First-principles data

[SevenNet-l3i5 (machine-learned potential)] tetragonal MnNi6Hg intermetallic (P4/mmm): elastic tensor component C44 = 85.35 GPa, Hill-averaged Poisson ratio = 0.352, longitudinal wave velocity of the polycrystalline aggregate = 4.522 km/s, transverse elastic wave velocity in the polycrystal = 2.159 km/s, θ_D from the mean sound velocity = 315.4 K
[DFT (r2SCAN)] orthorhombic CoNiAgCu intermetallic (Pmm2), +0.5% uniaxial strain along [001]: calculated E_g = 0.0 eV
[TPSS] RuIrNi2Al4 (Pmm2), +1.5% biaxial strain in the (001) plane (remark: doubtful: the k-mesh, or the interpolation on it, may be too coarse): electronic DOS in a window of about ±0.2 eV centered on the Fermi energy = 0.429 states/eV per atom
[DFT (r2SCAN)] tetragonal iron nickel gold nitride (FeNi5Au2N2) (I4/mmm) (remark: doubtful): formation energy per atom = -0.1 eV atom⁻¹
[hybrid DFT (HSE06)] monoclinic V2Nb7 intermetallic (C2/m), at 2 GPa: calculated E_g = 0.0 eV
[PET-OMat-S (machine-learned potential)] tetragonal MgPd5Sn intermetallic (P4/mmm): G_H = 38.42 GPa, polycrystalline Young's modulus (Hill) = 104.1 GPa, elastic tensor component C11 = 152.8 GPa, elastic tensor component C12 = 89.32 GPa, elastic tensor component C13 = 111.4 GPa, elastic tensor component C33 = 144.3 GPa
[DFT (r2SCAN)] tetragonal LiCo2SbSe4 (I-42m): mean atomic volume = 22 Å³ per atom
[DFT-PBEsol] AuCu3-type PuAl3: electronic DOS in a window of about ±0.4 eV centered on the Fermi energy = 1.075 states/eV per atom
[hybrid DFT (HSE06)] monoclinic magnesium chromium nitride (Mg2CrN3) (C2/c), on the lattice of Mg2WN3: largest local magnetic moment (spin contribution) = 1.073 Bohr magnetons
[PBEsol0] rhombohedral cadmium molybdenum fluoride (CdMoF6) (R-3), +1.6% biaxial strain in the (0001) plane, other dimensions held: largest local magnetic moment (spin contribution) = 1.291 Bohr magnetons
[rev-vdW-DF2] monoclinic HfZr2STe5 (Cm), +0.5% biaxial strain in the (001) plane: electronic DOS in a window of about ±0.2 eV centered on the Fermi energy = 0.257 states/eV per atom, ΔE vs. the undeformed cell = 0.214 meV atom⁻¹, mean biaxial stress (tension positive) = 0.260 GPa
[rMS-RPBEl] ScZrN (P-6m2): electronic DOS in a window of about ±0.2 eV centered on the Fermi energy = 0.361 states/eV per atom